At the r2SCAN level, H interstitial close to the Ge(001)/Al₂O₃ interface (upper (001) Ge/Al₂O₃ face, interface 1, 3.9 Å into Ge, bonded to 2 Ge (charge +1) or 1 Ge (charge -1)) (remark: one site in one model; shallow levels aren't counted) shows a charge state of lowest formation energy with E_F at the germanium valence band edge of 1 e and a q at E_F = E_CBM of Ge of -1 e.